First-principles data

Q: What does ωB97X give for Ag2CuPO4 [P1] (+1.6% uniaxial strain along [001], other dimensions held)?
A: The computed band gap E_g is 6.81 eV.

Q: What does HSE12s give for YCrPd6 [P4/mmm] (remark: not the ground state)?
A: The computed band gap E_g is 0.00 eV.

Q: What does DD-r2SCANH give for Zn3CrO6 [R3]?
A: The computed band gap E_g is 1.19 eV.

Q: What does GW (G₀W₀@PBE) give for MgZrO3 [P4mm]?
A: The computed band gap E_g is 3.56 eV.